Calculated properties

NdNiAl2 (Cmcm), uniaxial [001] strain of +1%
functional: DFT-PBEsol
remark: doubtful: the cells may be in different spin or electronic states, so their differences needn't come from the stated change
E_strained − E_unstrained: 0.600 meV atom⁻¹

TaTiSi4 (P2/c), under biaxial strain of +1.5% in the (100) plane
functional: PET-OMat-S (machine-learned potential)
E_strained − E_unstrained: 6.804 meV atom⁻¹
direction-averaged in-plane stress σip (positive for tension): 4.910 GPa